DFT results

DFT (r2SCAN) predicts that In₆As₂PSb₃ (C2/m) has a bulk elastic modulus of 63 GPa.
hybrid DFT (HSE06) gives ordered Sn₀.₇₅Ge₀.₂₅Se (Cm) (under an applied pressure of 1 GPa) a calculated lowest direct band-gap energy E_dir of 1.224 eV.
DFT-PBEsol predicts that AuPd₂Sn (P4/mmm) has a stiffness matrix element C13 of 155.1 GPa, a stiffness matrix element C33 of 196.1 GPa, a stiffness matrix element C44 of 53.07 GPa, a Drude ħω_p (rms average over x, y and z) of 5.411 eV, a Drude plasma frequency for light polarized in the basal plane of 5.265 eV and a bare c-axis plasma frequency ω_p,c of 5.691 eV.
PET-OMat-S (machine-learned potential) gives LaPdGa₂Si (Imm2) (remark: without LO-TO splitting) an ω_max(Γ) of 310 cm^-1.
PET-OMat-S (machine-learned potential) predicts that ScTiW (Imma) has a formation energy from the elements of 0.1 eV/atom.
DFT-PBEsol gives Li₂AcInSe₃S (Cm) a direction-averaged hole mass m_h (harmonic mean) of 0.626 m0, a G_Hill of 24.20 GPa, a modulus of elasticity (Hill average) of 62.48 GPa, a Poisson's ratio (Hill) of 0.291 and a longitudinal wave velocity of the polycrystalline aggregate of 3.863 km/s.
DFT (r2SCAN) predicts that GaSb (+1% isotropic strain within the (001) plane) has a strain energy per atom of 1.623 meV atom⁻¹ and an average in-plane stress (tensile positive) of 0.890 GPa.
r²SCAN+D3(BJ) gives ordered Ga₀.₆₂₅Al₀.₃₇₅Te₀.₁₂₅Se₀.₈₇₅ (P3m1) (-2.25% isotropic strain within the (0001) plane) a V/N of 25 Å3/atom.
WC gives SrGa₂Ge₂O₈ (P-3) (remark: doubtful: it includes the strain energy of another functional's geometry) a formation energy from the elements of -1.9 eV/atom.
MACE-MPA-0 (machine-learned potential) gives Ba₂CaAl (P4mm) a V/N of 43 Å3/atom.
Experiment gives ZnSiP2 (I-42d) a formation enthalpy of -0.321 eV/atom. DFT (r2SCAN) gives ZnSiP₂ (Pna2₁) a formation energy from the elements of -0.4 eV/atom.
B3PW91 gives ordered Ga₀.₂₅In₀.₇₅As₀.₇₅Sb₀.₂₅ (P3m1) (remark: doubtful: the run may have ended in a false, metastable or unconverged electronic or spin state) a calculated energy band gap of 0.5 eV.
DFT-PBEsol predicts that V2TiSiC4 (P3m1) (on the lattice of Ta2TiSiC4) has a lowest optical-branch frequency at the BZ center (negative for an imaginary mode) of 100.7 cm^-1.
HISS predicts that Ba₂PdO₃ (Immm) has a calculated energy band gap of 2.7 eV.
GFN1-xTB (tight binding) gives ordered Sn₀.₉Si₀.₁ (R3m) (remark: without LO-TO splitting) an ω_max(Γ) of 327 cm^-1.
DFT-PBEsol predicts that Ca₅Bi₂O₂ (P4/mmm) (remark: doubtful) has an average electronic part of the relative permittivity of 9.688 and a direction-averaged n(0) of 3.113.